Hf3S2Se6Ti (space group P3m1, #156), Bi_Se center (site 4 of 6), 1 out of 18; SevenNet-l3i5+D3(BJ) (machine-learned potential); ΔE_sub 2.71 eV
ilmenite-type zinc metasilicate, Ni_Zn center, 1 out of 8; SCAN+rVV10 (remark: doubtful: it includes the strain energy of another functional's geometry); ΔE_sub 0.61 eV
RhSi3Y3 (space group P-1, #2), Ag_Rh center, 1 out of 4; hybrid DFT (HSE06); ΔE_sub 2.15 eV
WInO4 (space group P21/c), N substituting for O (2-fold site), 1 in 16; hybrid DFT (HSE06) (remark: doubtful: it includes the strain energy of another functional's geometry); ΔE_sub 2.22 eV
Rb3MgH5 (space group I4/mcm), Au substituting for Mg, 1 in 4; DFT-PBEsol; ΔE_sub 0.79 eV
Al3LaPd2 (space group P6/mmm, #191), Li_Pd center, 1 out of 12; DFT-PBEsol; ΔE_sub 1.38 eV
TiRu2IrCo4 (space group C2/m), Zn substituting for Co (site 1 of 3), 1 in 16; hybrid DFT (HSE06) (remark: doubtful: it includes the strain energy of another functional's geometry); ΔE_sub -14.05 eV
In2S3 (space group R-3c), Fe substituting for In, 1 in 16; DFT (r2SCAN) (remark: doubtful: two programs disagree under PBEsol); ΔE_sub 1.21 eV
Mg6CoSn2 (space group P-62m), Cu substituting for Mg (13-fold site), 1 in 18; DFT (r2SCAN); ΔE_sub 0.75 eV
Hf2InTe4 (space group P2/m, #10), Ta_Hf center (site 1 of 2), 1 out of 8; vdW-DF3-opt2 (remark: doubtful: it includes the strain energy of another functional's geometry); ΔE_sub 1.82 eV
cubic BaFeO3 (space group Pm-3m, #221), Sn_Fe center, 1 out of 8; DFT (r2SCAN) (remark: doubtful); ΔE_sub -0.96 eV
Ag2Br4Pb (space group C2/m, #12), S_Br center (2-fold site), 1 out of 16; hybrid DFT (HSE06) (remark: doubtful: it includes the strain energy of another functional's geometry); ΔE_sub 2.09 eV
cadmium cyanamide (CdCN2) (space group R-3m, #166), Pb_Cd center, 1 out of 13; DFT-PBEsol; ΔE_sub 0.37 eV
Fe3Hf2Pt (space group P63/mmc, #194), Ni_Fe center, 1 out of 18; DFT-PBEsol (remark: doubtful); ΔE_sub -0.01 eV
BaCd2K2Te4 (space group P-1, #2), Cu_Cd center, 1 out of 6; r2SCAN+D4; ΔE_sub 1.64 eV
La2CuO4 (space group Cmce), S substituting for O (6-fold site), 1 in 16; DFT (r2SCAN); ΔE_sub 3.45 eV